First-principles data

Q: What does DFT (LDA) give for SnCdSeO6 (P312)?
A: The bulk modulus is 134 GPa.